Calculated properties

According to r2SCAN+rVV10, C$_{7}$H$_{14}$ClNS$_{2}$Sn (P$\bar{1}$) has a number of electrons in occupied 3p states per Cl atom of 5.6 and a Cl 3p-band center vs. VBM (occupied states) of -1.53 eV.
According to r2SCAN+U+rVV10, MnCrI$_{4}$ (C2/m) has a number of electrons in occupied 3d states per Mn atom of 5.2, a Mn 3d-band center vs. VBM (occupied states) of -4.94 eV, a number of electrons in occupied 3d states per Cr atom of 4.7, a Cr 3d-band center vs. VBM (occupied states) of -2.38 eV, a number of electrons in occupied 5p states per I atom of 5.4 and an I 5p-band center vs. VBM (occupied states) of -3.13 eV.
At the r2SCAN+U level, Rb$_{2}$CoV$_{2}$O$_{7}$ (P$\bar{4}$2$_{1}$m) shows a number of electrons in occupied 2p states per O atom of 4.9 and an O 2p-band center vs. VBM (occupied states) of -2.90 eV.
At the r2SCAN+rVV10 level, C$_{6}$H$_{6}$Br$_{2}$Cl$_{2}$CuN$_{4}$ (C2/c) shows a number of electrons in occupied 1s states per H atom of 0.6, a H 1s-band center vs. VBM (occupied states) of -7.30 eV, a number of electrons in occupied 4p states per Br atom of 5.6, a Br 4p-band center vs. VBM (occupied states) of -1.31 eV, a number of electrons in occupied 3p states per Cl atom of 5.0 and a Cl 3p-band center vs. VBM (occupied states) of -3.94 eV.
According to r2SCAN meta-GGA, Rh$_{5}$Sb (Cmmm) has a number of electrons in occupied 4d states per Rh atom of 8.3, a barycentre of the filled part of the Rh 4d band referenced to the Fermi energy of -2.79 eV, a number of electrons in occupied 5s states per Sb atom of 1.5, a barycentre of the filled part of the Sb 5s band referenced to the Fermi energy of -10.93 eV, a number of electrons in occupied 5p states per Sb atom of 3.1 and a barycentre of the filled part of the Sb 5p band referenced to the Fermi energy of -5.25 eV.
According to r2SCAN meta-GGA, AuIn$_{2}$S$_{3}$Cl (R$\bar{3}$m) has a number of electrons in occupied 5d states per Au atom of 9.6, an Au 5d-band center vs. VBM (occupied states) of -2.76 eV, a number of electrons in occupied 5s states per In atom of 0.9, an In 5s-band center vs. VBM (occupied states) of -6.16 eV, a number of electrons in occupied 5p states per In atom of 1.5 and a number of electrons in occupied 3p states per S atom of 4.7.
At the r2SCAN meta-GGA level, Zr3Ni3Zn (Cmcm) shows a number of electrons in occupied 4d states per Zr atom of 3.2, a barycentre of the filled part of the Zr 4d band referenced to the Fermi energy of -2.16 eV, a number of electrons in occupied 3d states per Ni atom of 8.8, a barycentre of the filled part of the Ni 3d band referenced to the Fermi energy of -2.44 eV, a number of electrons in occupied 3d states per Zn atom of 9.9 and a barycentre of the filled part of the Zn 3d band referenced to the Fermi energy of -7.41 eV.
According to r2SCAN+rVV10, NaCaBr$_{3}$ (R$\bar{3}$) has a number of electrons in occupied 4p states per Br atom of 5.7 and a Br 4p-band center vs. VBM (occupied states) of -0.99 eV.
According to r2SCAN meta-GGA, Pd$_{4}$PtCu$_{5}$ (P4/mmm) has a number of electrons in occupied 4d states per Pd atom of 9.5, a barycentre of the filled part of the Pd 4d band referenced to the Fermi energy of -2.39 eV, a number of electrons in occupied 5d states per Pt atom of 9.2, a barycentre of the filled part of the Pt 5d band referenced to the Fermi energy of -2.79 eV, a number of electrons in occupied 3d states per Cu atom of 9.7 and a barycentre of the filled part of the Cu 3d band referenced to the Fermi energy of -2.01 eV.
According to r2SCAN+rVV10, C5H6N4OS (C2/c) has a number of electrons in occupied 2p states per C atom of 2.3, a C 2p-band center vs. VBM (occupied states) of -6.05 eV, a number of electrons in occupied 1s states per H atom of 0.5, a H 1s-band center vs. VBM (occupied states) of -7.45 eV, a number of electrons in occupied 2p states per O atom of 5.0 and an O 2p-band center vs. VBM (occupied states) of -4.41 eV.
According to r2SCAN meta-GGA, SrMg$_{2}$CoH$_{8}$ (P$\bar{3}$m1) has a number of electrons in occupied 3d states per Co atom of 8.1, a barycentre of the filled part of the Co 3d band referenced to the Fermi energy of -3.94 eV, a number of electrons in occupied 1s states per H atom of 1.5 and a barycentre of the filled part of the H 1s band referenced to the Fermi energy of -5.95 eV.
At the r2SCAN+rVV10 level, CsAgPu$_{2}$S$_{4}$ (Cmcm) shows a number of electrons in occupied 5p states per Cs atom of 6.0, a Cs 5p-band center vs. VBM (occupied states) of -8.83 eV, a number of electrons in occupied 4d states per Ag atom of 9.7, an Ag 4d-band center vs. VBM (occupied states) of -4.79 eV, a number of electrons in occupied 6d states per Pu atom of 2.0 and a number of electrons in occupied 5f states per Pu atom of 5.3.
According to r2SCAN meta-GGA, RhTi$_{6}$S$_{12}$ (C2/m) has a number of electrons in occupied 4d states per Rh atom of 7.9, a barycentre of the filled part of the Rh 4d band referenced to the Fermi energy of -3.00 eV, a number of electrons in occupied 3d states per Ti atom of 2.7, a barycentre of the filled part of the Ti 3d band referenced to the Fermi energy of -3.43 eV, a number of electrons in occupied 3p states per S atom of 4.5 and a barycentre of the filled part of the S 3p band referenced to the Fermi energy of -3.65 eV.
According to r2SCAN+U+rVV10, MnPO$_{3}$F·2H$_{2}$O (P$\bar{1}$) has a number of electrons in occupied 3d states per Mn atom of 5.2, a Mn 3d-band center vs. VBM (occupied states) of -1.82 eV, a number of electrons in occupied 1s states per H atom of 0.4, a H 1s-band center vs. VBM (occupied states) of -8.03 eV, a number of electrons in occupied 3p states per P atom of 1.0 and a P 3p-band center vs. VBM (occupied states) of -6.31 eV.
According to r2SCAN meta-GGA, Sc$_{3}$CS$_{2}$ (Immm) has a number of electrons in occupied 3d states per Sc atom of 1.8, a number of electrons in occupied 2p states per C atom of 3.5, a barycentre of the filled part of the C 2p band referenced to the Fermi energy of -2.47 eV, a number of electrons in occupied 3p states per S atom of 4.8 and a barycentre of the filled part of the S 3p band referenced to the Fermi energy of -5.18 eV.
At the r2SCAN meta-GGA level, HfOsAs (P$\bar{6}$2m) shows a number of electrons in occupied 4p states per As atom of 3.5 and a barycentre of the filled part of the As 4p band referenced to the Fermi energy of -5.62 eV.
At the r2SCAN meta-GGA level, Mg$_{7}$Ga$_{3}$ (C2/m) shows a number of electrons in occupied 4s states per Ga atom of 1.7, a barycentre of the filled part of the Ga 4s band referenced to the Fermi energy of -6.23 eV, a number of electrons in occupied 4p states per Ga atom of 3.5 and a barycentre of the filled part of the Ga 4p band referenced to the Fermi energy of -2.54 eV.
According to r2SCAN meta-GGA, ordered Hf$_{0.5}$Ti$_{0.5}$O$_{2}$ (Cmmm) has a number of electrons in occupied 5d states per Hf atom of 1.6, a Hf 5d-band center vs. VBM (occupied states) of -3.62 eV, a number of electrons in occupied 3d states per Ti atom of 1.9, a Ti 3d-band center vs. VBM (occupied states) of -3.50 eV, a number of electrons in occupied 2p states per O atom of 4.9 and an O 2p-band center vs. VBM (occupied states) of -2.61 eV.
At the r2SCAN meta-GGA level, V$_{6}$AuSn (Amm2) shows a number of electrons in occupied 5p states per Sn atom of 3.3 and a barycentre of the filled part of the Sn 5p band referenced to the Fermi energy of -3.44 eV.
According to r2SCAN meta-GGA, Ti$_{4}$CSb (C2/c) has a number of electrons in occupied 5p states per Sb atom of 3.7 and a barycentre of the filled part of the Sb 5p band referenced to the Fermi energy of -3.82 eV.
According to r2SCAN meta-GGA, Pd$_{6}$Cu$_{5}$Sb (Cmmm) has a number of electrons in occupied 5p states per Sb atom of 3.3 and a barycentre of the filled part of the Sb 5p band referenced to the Fermi energy of -4.98 eV.
According to r2SCAN meta-GGA, Ba$_{2}$RhIrZn$_{6}$ (R$\bar{3}$m) has a number of electrons in occupied 5p states per Ba atom of 6.0, a barycentre of the filled part of the Ba 5p band referenced to the Fermi energy of -14.09 eV, a number of electrons in occupied 4d states per Rh atom of 8.9, a barycentre of the filled part of the Rh 4d band referenced to the Fermi energy of -2.33 eV, a number of electrons in occupied 5d states per Ir atom of 8.7 and a barycentre of the filled part of the Ir 5d band referenced to the Fermi energy of -2.56 eV.
According to r2SCAN meta-GGA, SrCu$_{3}$Ga (Imma) has a number of electrons in occupied 3d states per Cu atom of 9.8, a barycentre of the filled part of the Cu 3d band referenced to the Fermi energy of -3.13 eV, a number of electrons in occupied 4s states per Ga atom of 1.5, a barycentre of the filled part of the Ga 4s band referenced to the Fermi energy of -6.64 eV, a number of electrons in occupied 4p states per Ga atom of 3.1 and a barycentre of the filled part of the Ga 4p band referenced to the Fermi energy of -2.48 eV.
At the r2SCAN meta-GGA level, CuAu4Si (P4/mmm) shows a number of electrons in occupied 3d states per Cu atom of 9.8, a barycentre of the filled part of the Cu 3d band referenced to the Fermi energy of -2.47 eV, a number of electrons in occupied 5d states per Au atom of 9.7, a barycentre of the filled part of the Au 5d band referenced to the Fermi energy of -4.88 eV, a number of electrons in occupied 3p states per Si atom of 3.1 and a barycentre of the filled part of the Si 3p band referenced to the Fermi energy of -4.82 eV.
At the r2SCAN+U+rVV10 level, HgCo2Cl6 (C2/c) shows a number of electrons in occupied 5d states per Hg atom of 10, a Hg 5d-band center vs. VBM (occupied states) of -5.32 eV, a number of electrons in occupied 3d states per Co atom of 7.2, a Co 3d-band center vs. VBM (occupied states) of -2.90 eV, a number of electrons in occupied 3p states per Cl atom of 5.6 and a Cl 3p-band center vs. VBM (occupied states) of -1.94 eV.
At the r2SCAN meta-GGA level, Mg2ZnSi (Amm2) shows a number of electrons in occupied 3d states per Zn atom of 10, a barycentre of the filled part of the Zn 3d band referenced to the Fermi energy of -7.60 eV, a number of electrons in occupied 3p states per Si atom of 4.2 and a barycentre of the filled part of the Si 3p band referenced to the Fermi energy of -2.70 eV.
At the r2SCAN meta-GGA level, FeIr$_{2}$ (C2/m) shows a number of electrons in occupied 3d states per Fe atom of 6.5, a barycentre of the filled part of the Fe 3d band referenced to the Fermi energy of -3.48 eV, a number of electrons in occupied 5d states per Ir atom of 7.9 and a barycentre of the filled part of the Ir 5d band referenced to the Fermi energy of -3.88 eV.
At the r2SCAN meta-GGA level, La$_{2}$Ag$_{12}$Al$_{5}$ (R$\bar{3}$m) shows a number of electrons in occupied 5d states per La atom of 2.2, a barycentre of the filled part of the La 5d band referenced to the Fermi energy of -2.02 eV, a number of electrons in occupied 4f states per La atom of 0.1, a barycentre of the filled part of the La 4f band referenced to the Fermi energy of -2.17 eV, a number of electrons in occupied 4d states per Ag atom of 9.8 and a barycentre of the filled part of the Ag 4d band referenced to the Fermi energy of -5.14 eV.
At the r2SCAN meta-GGA level, NaSmGeO$_{4}$ (Pnma) shows a number of electrons in occupied 5d states per Sm atom of 1.2, a Sm 5d-band center vs. VBM (occupied states) of -2.19 eV, a number of electrons in occupied 4s states per Ge atom of 0.6, a Ge 4s-band center vs. VBM (occupied states) of -6.02 eV, a number of electrons in occupied 4p states per Ge atom of 1.0 and a Ge 4p-band center vs. VBM (occupied states) of -3.24 eV.
At the r2SCAN+rVV10 level, C$_{4}$H$_{9}$CaCl$_{2}$N$_{3}$O$_{11}$ (P$\bar{1}$) shows a number of electrons in occupied 1s states per H atom of 0.5, a H 1s-band center vs. VBM (occupied states) of -7.06 eV, a number of electrons in occupied 3p states per Cl atom of 1.4 and a Cl 3p-band center vs. VBM (occupied states) of -8.32 eV.
At the r2SCAN meta-GGA level, Al$_{2}$TeO$_{6}$ (P321) shows a number of electrons in occupied 2p states per O atom of 5.1 and an O 2p-band center vs. VBM (occupied states) of -2.78 eV.
At the r2SCAN meta-GGA level, CrMn$_{2}$SnN (P4/mmm) shows a number of electrons in occupied 3d states per Cr atom of 4.9, a barycentre of the filled part of the Cr 3d band referenced to the Fermi energy of -2.40 eV, a number of electrons in occupied 3d states per Mn atom of 5.5, a barycentre of the filled part of the Mn 3d band referenced to the Fermi energy of -3.26 eV, a number of electrons in occupied 5s states per Sn atom of 1.5 and a barycentre of the filled part of the Sn 5s band referenced to the Fermi energy of -8.37 eV.